Calculated properties

Within LAK on r2SCAN geometries, a Zn atom (neighbours O at 1.93, 1.96, 1.96 and 2.01 Å; nearest metal In at 2.98 Å; 2.66 Å from the defect) at interstitial H (charge 0; as H on metal; nearest metals In at 2.4 Å, Zn at 2.7 Å, Zn at 2.8 Å, Zn at 3.0 Å and In at 3.1 Å) in amorphous In-Ga-Zn oxide (In:Ga:Zn = 3:1:2) (remark: a learned potential made the glass; the structure isn't a minimum in HSE06; this form is never the stable one in HSE06) is found to have a s-projected atomic spin population (PAW sphere) of -0.002 electrons, a p component of the local spin magnetization in the PAW sphere of -0.002 electrons and a d contribution to the atomic spin moment inside the PAW sphere of 0.003 electrons.
Within HSE06 on r2SCAN geometries, an In atom (neighbours O at 2.05, 2.11, 2.17, 2.18 and 2.25 Å; nearest metal Zn at 3.09 Å; 4.02 Å from the defect) at interstitial H (charge 0; as H on metal; nearest metals In at 2.0 Å, Ga at 2.1 Å, Ga at 2.7 Å, Ga at 2.7 Å and In at 2.8 Å) in amorphous InGaZnO4 (cooled at 3 K/ps) (remark: a learned potential made the glass; the structure isn't a minimum in HSE06; this form is never the stable one in HSE06) is found to have a s-projected atomic spin population (PAW sphere) of -0.001 electrons, a p component of the local spin magnetization in the PAW sphere of 0.000 electrons and a d contribution to the atomic spin moment inside the PAW sphere of 0.000 electrons.
Within r2SCAN, a Ga atom (neighbours O at 1.85, 1.87, 1.89, 1.97 and 2.12 Å; nearest metal Ga at 3.00 Å; 4.21 Å from the defect) at an O vacancy holding one H (charge 0; as H on metal; the missing O was bonded to 2 Ga; nearest metals Ga at 1.2 Å, Ga at 2.2 Å, Ga at 3.2 Å, Ga at 3.5 Å and Ga at 3.5 Å) in amorphous Ga<sub>2</sub>O<sub>3</sub> (a-Ga<sub>2</sub>O<sub>3</sub>) (remark: a learned potential made the glass; this form is never the stable one in HSE06) is found to have a s-projected atomic spin population (PAW sphere) of 0.001 electrons, a p component of the local spin magnetization in the PAW sphere of 0.001 electrons and a d contribution to the atomic spin moment inside the PAW sphere of 0.001 electrons.
An H atom (neighbours Ga at 1.70 Å (which has 3 O), Ga at 1.73 Å (3 O); nearest O at 2.66 and 2.69 Å) at an O vacancy holding one H (charge 0; as H on metal; the missing O was bonded to 2 Ga and 1 Zn; nearest metals Ga at 1.8 Å, Ga at 2.0 Å, Zn at 2.4 Å, Ga at 3.6 Å and Ga at 3.7 Å) in amorphous Ga-Zn mixed oxide with a molar Ga-to-Zn ratio of 1:1 was studied in HSE06 on r2SCAN geometries (remark: a learned potential made the glass; this form is never the stable one in HSE06), where its s-projected atomic spin population (PAW sphere) equals 0.017 electrons.
An In atom (neighbours O at 2.04, 2.09, 2.10, 2.14 and 2.56 Å; nearest metal In at 3.30 Å; 5.32 Å from the defect) at an O vacancy (charge +1; the missing O was bonded to 2 In and 2 Zn; nearest metals In at 1.9 Å, Zn at 2.1 Å, In at 2.4 Å, Zn at 2.5 Å and Zn at 3.5 Å) in a-InGaZnO (In:Ga:Zn = 2:1:3) was studied in LAK on r2SCAN geometries (remark: a learned potential made the glass; this form is never the stable one in HSE06), where its s-projected atomic spin population (PAW sphere) equals 0.001 electrons, its p component of the local spin magnetization in the PAW sphere equals 0.002 electrons and its d contribution to the atomic spin moment inside the PAW sphere equals 0.002 electrons.
An O atom (neighbours Ga at 1.85 Å (which has 3 O), Ga at 1.87 Å (4 O), In at 2.13 Å (5 O); 3.13 Å from the defect) at an O vacancy holding one H (charge 0; as H on metal; the missing O was bonded to 2 Ga and 1 Zn; nearest metals Ga at 1.7 Å, Ga at 1.8 Å, Zn at 2.0 Å, Ga at 3.5 Å and Zn at 3.6 Å) in a-InGaZnO (In:Ga:Zn = 1:3:2) was studied in LAK on r2SCAN geometries (remark: a learned potential made the glass; this form is never the stable one in HSE06), where its s-projected atomic spin population (PAW sphere) equals 0.006 electrons and its p component of the local spin magnetization in the PAW sphere equals 0.058 electrons.
Within HSE06 on r2SCAN geometries, an O atom (neighbours Ga at 1.91 Å (which has 3 O), In at 2.16 Å (6 O), In at 2.26 Å (5 O); 2.95 Å from the defect) at an O vacancy (charge +1; the missing O was bonded to 1 In, 2 Ga and 1 Zn; nearest metals Ga at 1.8 Å, In at 1.9 Å, Ga at 2.5 Å, Zn at 2.6 Å and Ga at 3.8 Å) in a-InGaZnO (In:Ga:Zn = 1:2:1) (remark: a learned potential made the glass; this form is never the stable one in HSE06) is found to have a s-projected atomic spin population (PAW sphere) of 0.006 electrons and a p component of the local spin magnetization in the PAW sphere of 0.067 electrons.
Within r2SCAN, a Zn atom (neighbours O at 1.91, 1.98 and 2.06 Å; nearest metal Zn at 2.86 Å; 1.83 Å from the defect) with the most spin in its sphere at an O vacancy (charge +1; the missing O was bonded to 4 Zn; nearest metals Zn at 1.8 Å, Zn at 1.9 Å, Zn at 2.0 Å, Zn at 2.3 Å and Ga at 3.5 Å) in a-InGaZnO (In:Ga:Zn = 1:1:4) (remark: a learned potential made the glass; this form is never the stable one in HSE06) is found to have a s-projected atomic spin population (PAW sphere) of 0.049 electrons, a p component of the local spin magnetization in the PAW sphere of 0.054 electrons and a d contribution to the atomic spin moment inside the PAW sphere of 0.002 electrons.